DFT results

Crystal, Case, Theory, Remark, Stable charge state throughout the Si band gap [e]
regular Si atom (as a self-trapping site) near the interface of HfO2/SiO2 on Si(110), "a-SiO2, 1.6 Å from interface 3, the 2nd SiO2/HfO2 interface, site with 4 O neighbours", hybrid DFT (HSE06), one site in one model; shallow levels aren't counted, 0.00
SiO2 on (001) silicon (model 3), "Si dangling bond (backed by three Si, a centre of the Pb family) with Sb in place of the Si near the interface, depth in Si = 0.9 Å, relative to interface 1", DFT (r2SCAN), one site in one model; shallow levels aren't counted, 0.00